Calculated properties

the reaction Al(CH3)3* → Al(CH3)2* + CH3* on Rh(211) precovered with 5.6 Cl per nm², 1.07 nm² cell; r2SCAN+rVV10//rev-vdW-DF2 (remark: the same calculation in rev-vdW-DF2 missed its lab check on clean surfaces' barriers; the saddle has no imaginary mode on a rigid slab; the layer rearranges into a higher form than its reference, and a lower one may exist; the slab's lower magnetic state isn't used); transition-state energy referenced to the vapor-phase reactant: -2.24 eV
shorted metal-ferroelectric-metal structure of Pca2_1 ZrO$_2$(001) with Pd(111) as top and bottom electrodes, 8 cation planes thick, fcc Pd strained to fit the film, abrupt single-domain model, polarization counted from cubic fluorite; self-consistent HSE06 on r2SCAN+rVV10 geometries (remark: not checked against measurements; the electrode is strained by up to 5.9%; a hybrid is unreliable in the metal); internal electric field along the film normal (positive along the polarization): 4.1 MV/cm
amorphous gallium zinc oxide with an atomic Ga:Zn ratio of 2:1, O atom (neighbours Ga at 1.85 Å (which has 4 O), Ga at 1.87 Å (4 O), Ga at 1.92 Å (4 O); 3.99 Å from the defect) at an O vacancy (charge +2; the missing O was bonded to 2 Ga and 1 Zn; nearest metals Ga at 2.1 Å, Zn at 2.1 Å, Ga at 2.5 Å, Zn at 2.8 Å and Ga at 3.1 Å); DFT (r2SCAN) (remark: such values missed their lab check; a learned potential made the glass; includes a lasting rearrangement of the glass); ¹⁷O NMR quadrupolar coupling parameter C_Q: 5.53 MHz; electric field gradient asymmetry parameter: 0.33
interstitial O atom near the interface of a SiO$_2$ layer on Si(110), 4.8 Å into the amorphous SiO2 from interface 1, bonded to 2 Si at charge 0, bonded to 2 Si at charge -2, Fermi level at the VBM of Si, against O2 molecules; HISS (remark: one site in one model; the defect moves or rebonds away from this site; its depth differs with its charge; not checked against measurements); defect formation energy in charge state -1: 2.49 eV
thermal ALD of Ru on Ru(10-11) from RuCp2, then H2, doses: 10 Pa for 2 s then 100 Pa for 10 s, with 5 s purges; a mean-field microkinetic model on optB88-vdW//rev-vdW-DF2 (worse than guessing on published processes) (remark: this model missed its lab check; the model has no sink for the precursor's carbon, so any that stays limits growth; no growth of Ru, with solid C favoured; that may be false, as this functional puts deposition too far uphill); net Ru GPC at 100 °C: 0.00 atoms/nm²; net Ru GPC at 200 °C: 0.00 atoms/nm²; net Ru GPC at 300 °C: 0.00 atoms/nm²; net Ru GPC at 400 °C: 0.012 atoms/nm²
aqueous cleavage of the Si-O bond of Si(OH)2-O in the ring Si(OH)2O(Si(OH)2O) (a cluster model of strained SiO2) by HF with H3O⁺, 3 further explicit waters, etchant at 1 mol/L, its parts already together, associative path; LC-ωPBE-D3(BJ)/SMD//B3LYP-D4 (remark: this method missed its lab check; no saddle was found, so a constrained structure stands in for it; in ωB97M-V/SMD it lies below a neighboring minimum, so is no barrier from that side); Gibbs free energy of TS2 (Si–O bond cleavage) relative to the separated reactants at 25 °C: -10.8 kJ/mol
Cu(cyclo[CH2CH2CHCHCH2CHCHCH]) adsorbed on Al/Cu-terminated η2-CuAl(001) (axes b < c < a); r2SCAN+rVV10//rev-vdW-DF2 (remark: the same calculation in rev-vdW-DF2 missed its lab check); formation energy referenced to solid Cu and gas-phase CH$_4$ and H$_2$: 8.91 eV
ordered Hf$_{0.5}$Zr$_{0.5}$O$_2$ (Pc, No. 7), (W$_\text{Hf}$ + Al$_\text{Hf}$) complex, polar orthorhombic phase, Hf and Zr in alternate (001) planes, charge 0, spin 1/2, about C1 symmetry, nucleus: W with 7 O at 1.89 to 2.29 Å, part of the defect and with the most spin; DD-PBE0 on HSE06 geometries; Voronoi spin population of the atom: 0.745 electrons
4H-SiC (P63mc), As on Si's site next to O on C's site, 4H polytype, charge +1, Cs symmetry, atom: the defect's O, with 3 Si as neighbours; PBEsol at r2SCAN's lattice; Einstein wavenumber ν̃_E in the stiffest direction with the remaining atoms held fixed: 536 cm^-1
gas-phase protonolysis TS for TaHI$_4$ + H$_2$ → TaH$_2$I$_3$ + HI, singlet path; ωB97X-D3(BJ); H-I distance (forming bond): 1.64 angstrom; Mayer bond order of the forming H-I bond: 0.84
wurtzite ZnO (P63mc), Pt on Zn's site, charge -1, spin 1/2, about Cs symmetry, nucleus: O with 3 Zn at 1.90 to 2.01 Å and 1 Pt at 2.04 Å, 2.04 Å from the atom with the most spin, mean of 2 alike; PBEsol on HSE06 geometries; ¹⁷O A$_{iso}$: -6.46 MHz; anisotropic ¹⁷O hyperfine coupling constant b (A∥ = a + 2b): -6.66 MHz; ¹⁷O nuclear quadrupole coupling e²Qq/h: -2.82 MHz; Voronoi spin population of the atom: 0.042 electrons
a-InGaZnO (In:Ga:Zn = 4:1:1), O atom (bonded to 2 In and 1 Zn at 1.85 to 2.23 Å), defect-free, quenched sample 7; r2SCAN with semicore states (remark: such values missed their lab check; a learned potential made the glass); ¹⁷O NMR quadrupolar coupling parameter C_Q: 4.11 MHz
a-Hf$_{0.5}$Zr$_{0.5}$O$_2$/a-SiO$_2$ stack, Hf atom (bonded to 6 O at 1.97 to 2.17 Å; 4.0 Å from the defect's centre; 3.3 Å into the amorphous Hf0.5Zr0.5O2 from the interface) at interstitial H (charge -1; 3.0 Å into the amorphous Hf0.5Zr0.5O2 from the interface) in a stack; hybrid DFT (HSE06) (remark: one small model of the interface); q$_{IAO}$(Hf) in the ground state: 1.50 e
zircon-type ZrSiO$_4$, point defect Pt$_\text{i}$, with the pure elements as reservoirs; r2SCAN with HSE06 band edges (remark: a lower state may be missing; not checked against measurements); defect formation energy E^f for a mid-gap Fermi level: 6.26 eV; equilibrium charge state for a mid-gap Fermi level: 0.00 e
polar orthorhombic ZrO$_2$ (space group 29) with cation-site La at 6.25% and compensating O vacancies on 1.56% of the O sublattice, clamped to the polar phase's (001) plane at +1% biaxial strain, in its own lowest orientation, one quasi-random Zr30La2O63 cell; r2SCAN+rVV10 (remark: not checked against measurements); energy difference from the polar Pca2_1 film, E − E$_{film}$(Pca2_1): -5.3 meV per formula unit
a-InGaZnO (In:Ga:Zn = 5:1:6), 30 In atoms, defect-free, quenched sample 7; DFT (r2SCAN) (remark: not checked against measurements; a learned potential made the glass); SD over atoms of the In 1s chemical shift (initial state): 0.28 eV; lowest In 1s binding energy relative to the mean over In atoms (initial state): -0.53 eV; highest initial-state In 1s core-level shift (CLS) with respect to the atoms' mean binding energy: 0.54 eV
Al$_3$Zr (I4/mmm, No. 139), unsupported 0.44-nm-thick nanosheet with (101) faces, made, D023 structure, 9 atomic layers, both faces Al-terminated and cut 0.49 Å above the next Al layer, 300 K, current along [010]; RPBE on rescaled r2SCAN geometries (remark: not checked against measurements; the relaxation wasn't fully converged; functionals differ widely on its moments); conductance per unit width in the ballistic limit (Fermi energy shifted by -0.2 eV): 3.42 G₀/nm; conductance per unit width in the ballistic limit (Fermi energy shifted by -0.1 eV): 3.10 G₀/nm; conductance per unit width in the ballistic limit (Fermi energy shifted by +0.1 eV): 3.79 G₀/nm; conductance per unit width in the ballistic limit (Fermi energy shifted by +0.2 eV): 4.40 G₀/nm
second transition state in the aqueous cleavage of the Si-C bond of SiF3-CH3 (a cluster model of a low-k organosilicate) by water, 6 further explicit waters, in pure water, associative path; at this point: 2 H transfers; B3LYP-D4/C-PCM; internuclear distance of the scissile Si–C bond to the leaving group: 1.859 angstrom; modulus of the imaginary frequency ω$_i$: 559 cm^-1
H_i in a-In-Sn-O (In:Sn = 5:1); hybrid DFT (HSE06) (remark: a learned potential made the glass; not checked against measurements; the RPA puts such levels lower in energy; some of its traps are shallow in r2SCAN, and may ionise in a larger cell); standard deviation over samples of the +1/-1 transition level, between each charge's most stable site: 0.20 eV
bare tetragonal SrTiO3(001), SrO-ended, ordered monolayer of the sulfonic acid C6H6O3S (R-SO3H → RSO3* + H*, R = phenyl, H* on a surface anion), 3.3 molecules per nm², 1 per cell; BEEF-vdW on rev-vdW-DF2 geometries (remark: not checked against measurements); ΔE$_{rxn}$ per molecule (vs uncoated surface + gas, negative if favourable): -3.03 eV
amorphous HfO2 with 6.7 OH per nm², recoil ejection of Hf(OH) from the surface, kick along the outward normal to the group Hf(OH) as a whole, which has 6 Hf-O bonds to the surface and whose Hf lies 2.22 Å below the highest atom, 1.19 nm² cell at 0 K, one trajectory after a recoil of 14.71 eV, the departing fragment being the kicked atoms with any ligands that hung on them, less any that have broken away; r2SCAN molecular dynamics (remark: may be off, as the trajectory didn't conserve energy well; a learned potential made the glass); departing fragment's kinetic energy normal to the surface at 146.52 fs: 1.79 eV; departing fragment's kinetic energy normal to the surface at 181.93 fs: 2.36 eV; departing fragment's kinetic energy normal to the surface at 214.24 fs: 2.40 eV; departing fragment's kinetic energy normal to the surface at 248.78 fs: 2.26 eV
Si(OH)$_3$-OAs(OH)$_2$ + H$_2$F$_3$⁻ reaction in water (Si–O cleavage, cluster model of arsenic-doped oxide), 3 further explicit waters, etchant at 1 mol/L, associative path; ωB97M-V/C-PCM//B3LYP-D4 (remark: this method missed its lab check; in ωB97M-V/SMD it lies below a neighboring minimum, so is no barrier from that side); G$_{rel}$ of the 3rd TS (Si–O bond scission with H transfer, T = 25 °C, zero at isolated reactants): 16.0 kJ/mol
Sn_Zn near the a-Al$_2$O$_3$/a-InGaZn$_4$O$_7$ interface, 2.7 Å into the amorphous InGaZn4O7 from interface 2, at a site bonded to 4 O; hybrid DFT (HSE06) (remark: one site in one model; this method missed its lab check); Fermi-contact term A$_{iso}$ for Sn-119, atom of highest spin density, q = +1: -5621.9 MHz
the aqueous cleavage of the Si-H bond of Si(SiH3)2F-H (a cluster model of silicon) by water (helped by NH3), 3 further explicit waters, etchant at 1 mol/L, associative path; ωB97M-V/SMD//B3LYP-D4 (remark: this method missed its lab check); contribution of the gas-phase electronic energy to Δ‡G at T = 25 °C: -7.8 kJ/mol; solvation contribution to the Gibbs free energy of activation (implicit solvent, 25 °C): 8.2 kJ/mol; zero-point energy contribution to the Gibbs free energy of activation at 25 °C: -1.9 kJ/mol; thermal enthalpy term in the activation free energy at 25 °C: -2.4 kJ/mol; contribution of the entropy of activation to ΔG‡ at 25 °C (−TΔS‡): 58.9 kJ/mol
transition state of the gas-phase addition W((CH3)3CN)2(N(CH3)2)2 + HCl → W((CH3)3CNH)((CH3)3CN)(N(CH3)2)2Cl, singlet path; ωB97X-D3(BJ); r_H–Cl (breaking bond): 1.49 angstrom; Mayer bond order (MBO) of the H–Cl bond being broken: 0.64; W-Cl distance (forming bond): 3.83 angstrom; Mayer bond order of the forming W-Cl bond: 0.10; H-N distance (forming bond): 1.40 angstrom; Mayer bond order of the forming H-N bond: 0.28
gaseous GeMe3(CH2Ph), name: (benzyl)trimethylgermane; binary-encounter-Bethe (BEB) theory on G0W0 levels//ωB97X-D3(BJ) (remark: this method missed its lab check); total electron-impact ionization cross section at the peak: 30.8 Å²
reconstructed clean β-Si$_3$N$_4$(0001), one impact of a neutral 25 eV N atom, incident along the normal, on a line that passes 1.78 Å from N 0.8 Å below the top and 0.46 Å from Si 1.9 Å below the top, slab at 0 K, depths below the host's highest atom, negative above it; r2SCAN molecular dynamics (remark: one trajectory, not a mean); kinetic energy of the projectile at t = 22.6 fs: 6.80 eV; kinetic energy of the projectile at t = 29 fs: 7.08 eV; kinetic energy of the projectile at t = 42.4 fs: 5.26 eV; kinetic energy of the projectile at t = 93.9 fs: 1.01 eV; kinetic energy of the projectile at t = 162.5 fs: 0.95 eV; kinetic energy of the projectile at t = 219.4 fs: 0.15 eV
short-circuited IrAl/PbZr$_{0.5}$Ti$_{0.5}$O$_3$/IrAl (001) heterostructure with Ir-terminated IrAl and with PbZr$_{0.5}$Ti$_{0.5}$O$_3$ in the tetragonal P4mm phase, 17 cation planes thick, ending in (Zr,Ti)O2, ordered alloy, CsCl-type IrAl strained to fit the film, abrupt single-domain model, planes counted from the interface that the polarization points away from; r2SCAN+rVV10 (remark: not checked against measurements; the electrode is strained by up to 5.7%); local cation–anion polar displacement normal to the interface at cation plane 7: 0.31 angstrom; local cation–anion polar displacement normal to the interface at cation plane 8: 0.41 angstrom; local cation–anion polar displacement normal to the interface at cation plane 9: 0.31 angstrom; local cation–anion polar displacement normal to the interface at cation plane 10: 0.42 angstrom; local cation–anion polar displacement normal to the interface at cation plane 11: 0.31 angstrom; local cation–anion polar displacement normal to the interface at cation plane 12: 0.42 angstrom
an N vacancy with added 2 F near the interface of Al2O3 on Al0.25Ga0.75N(0001), 1.5 Å into the Al0.25Ga0.75N from interface 1, the Ga face, (0001), of Al0.25Ga0.75N against Al2O3; hybrid DFT (HSE06) (remark: one site in one model; the defect moves or rebonds away from this site; includes a wider rearrangement of the stack; not checked against measurements); defect passivation energy with a reservoir of F$_2$ molecules and a mid-gap Fermi level in Al$_{0.25}$Ga$_{0.75}$N (negative for an exothermic reaction): -6.78 eV; passivation reaction energy (negative if exothermic) from 2 HF, releasing H2 (Fermi level at mid-gap of Al0.25Ga0.75N): -0.97 eV
the reaction HCOOH* → HCOO* + H* on Ir(211) precovered with 1.6 (EtCp) per nm², 1.82 nm² cell; RPBE//rev-vdW-DF2 (remark: not checked against measurements); reaction energy with each species adsorbed separately: -1.18 eV
Nd-doped anatase TiO$_2$ with 2 Nd substituting for Ti and 1 oxygen vacancy per 12 formula units, lowest arrangement found, stress-free, space group P1, the ideal anatase cell's axes a ≤ b; DFT (LDA) (remark: the same calculation in r2SCAN+rVV10 missed its lab check; the anatase cell is partly reconstructed); polar soft-mode frequency ω$_{SM}$ along b: 537 cm^-1; fractional soft-mode contribution to ε$_{ion}$ along b: 0.07
amorphous indium zinc oxide with an atomic In:Zn ratio of 2:1, O atom (bonded to 4 In at 2.08 to 2.25 Å), defect-free, quenched sample 8; r2SCAN with semicore states (remark: such values missed their lab check; a learned potential made the glass); ¹⁷O NMR quadrupolar coupling parameter C_Q: -1.71 MHz